rSCAN run on triclinic ordered GaP₀.₅Sb₀.₅ (P1), neutral Ga self-interstitial, 24 atoms per supercell, pure elements as reference (remark: doubtful: it includes the strain energy of another functional's geometry) finished: defect formation energy = 2.49 eV
GGA-PBEsol run on hexagonal AsC₂SiTi₄ (P6̄m2), neutral Si self-interstitial, 32 atoms per supercell, pure elements as reference finished: defect formation energy = 0.76 eV